{"formula": "CsCdGaP2", "sg": "C2/m, #12", "xc": "WC", "electron effective mass [m₀]": 0.15}
{"formula": "chalcopyrite CuGaTe2", "sg": "I-42d, #122", "xc": "optB88-vdW", "electron effective mass [m₀]": 0.04}
{"formula": "HfZr2Pt4As4", "sg": "I-42m", "xc": "HLE17", "electron effective mass [m₀]": 0.15}
{"formula": "RbScTe2", "sg": "R-3m, #166", "xc": "GGA-PBEsol", "electron effective mass [m₀]": 0.58}
{"formula": "Ba2CN2Cl2", "sg": "C2/m, #12", "xc": "HLE17", "electron effective mass [m₀]": 2.04}
{"formula": "C3H2F6O4S2", "sg": "P21", "xc": "rVV10", "remark": "doubtful", "electron effective mass [m₀]": 3.29}
{"formula": "Ag2GeS3", "sg": "Cc, #9", "xc": "r²SCAN", "electron effective mass [m₀]": 0.16}
{"formula": "corundum-type In2O3", "sg": "R-3c, #167", "case": "uniaxial [1-100] strain of -4.5%", "xc": "BLYP", "electron effective mass [m₀]": 0.16, "expt.": "unstrained In2O3 (cubic, Ia-3): electron mass = 0.3 m_e"}
{"formula": "C5H5Cl3Ti", "sg": "P21/m", "case": "at 0.5 GPa", "xc": "HSE06+D3(BJ)", "remark": "doubtful", "electron effective mass [m₀]": 3.63}
{"formula": "CFN", "sg": "Pmmn, #59", "xc": "r2SCAN-L", "electron effective mass [m₀]": 0.77}
{"formula": "LiNbTe2", "sg": "P6_3/mmc, #194", "xc": "WC", "electron effective mass [m₀]": 0.48}
{"formula": "Mg5HgS4Te2", "sg": "P3m1, #156", "xc": "GGA-PBEsol", "electron effective mass [m₀]": 0.18}
{"formula": "Al5GaP5As", "sg": "Pmm2, #25", "xc": "HSE12s", "electron effective mass [m₀]": 0.31}
{"formula": "LiAsO2", "sg": "P4/nmm", "xc": "LDA", "electron effective mass [m₀]": 0.23}
{"formula": "CaHfPb2O6", "sg": "P4mm", "xc": "GGA-PBEsol", "electron effective mass [m₀]": 0.28}
{"formula": "MgCN2", "sg": "R-3m, #166", "xc": "mBJ", "electron effective mass [m₀]": 1.00}
{"formula": "X2 phase Y2SiO5", "case": "-1% (001) biaxial strain", "xc": "GGA-PBEsol", "electron effective mass [m₀]": 0.55}
{"formula": "Cs2AlInC4O12", "sg": "P-1, #2", "case": "at the lattice parameters of Cs2AlGaC4O12", "xc": "rMS-RPBEl", "remark": "doubtful", "electron effective mass [m₀]": 1.22}
{"formula": "Sb4SSeTe4", "case": "nanosheet, uniaxial strain of +1% parallel to the shortest primitive vector", "xc": "r²SCAN", "electron effective mass [m₀]": 0.13}
{"formula": "Cs2ScAgH6", "sg": "Fm-3m, #225", "xc": "r2SCAN+rVV10", "electron effective mass [m₀]": 1.28}
{"formula": "CaSnTeO6", "sg": "P312, #149", "case": "uniaxial [1-100] strain of +1%", "xc": "HSE", "electron effective mass [m₀]": 0.41}
{"formula": "LiNaBi2S4", "sg": "P2/m, #10", "xc": "mTASK", "electron effective mass [m₀]": 0.38}
{"formula": "chalcopyrite CuGaS2", "sg": "I-42d, #122", "case": "uniaxial [110] strain of -1%", "xc": "r²SCAN", "electron effective mass [m₀]": 0.17, "expt.": "unstrained CuGaS2 (I-42d): electron mass = 0.13 m_e (phase-shift-difference)"}
{"formula": "SrCu2O2", "sg": "I4_1/amd, #141", "case": "-1% (100) biaxial strain", "xc": "GGA-PBEsol", "electron effective mass [m₀]": 0.33}